{"compound": "NaCl-type CuCl", "method": "DFT-PBE", "theoretical minimum direct band gap [eV]": 1.841, "experiment": "CuCl (F-43m): band gap = 3.42 eV (single crystal, direct)"}
{"compound": "S", "space_group": "P3221", "method": "HSE06@PBE", "theoretical minimum direct band gap [eV]": 3.665}